At the detailed balance with unit sticking on optB88-vdW//rev-vdW-DF2 level, Al/Ru-terminated RuAl(110) with adsorbed CH₄ (remark: the same calculation in rev-vdW-DF2 missed its lab check on binding energies) shows a log10(k_des/s⁻¹) at 200 °C of 11.0, a log10(k_des/s⁻¹) at 300 °C of 11.3 and a log10(k_des/s⁻¹) at 400 °C of 11.4.

According to detailed balance with unit sticking on rev-vdW-DF2, AlH2Cp adsorbed on Al/Cu-terminated θ-CuAl2(101) (remark: this method missed its lab check on binding energies) has a log10(k_des/s⁻¹) at 200 °C of 1.6, a log10(k_des/s⁻¹) at 300 °C of 4.3 and a log10(k_des/s⁻¹) at 400 °C of 6.2.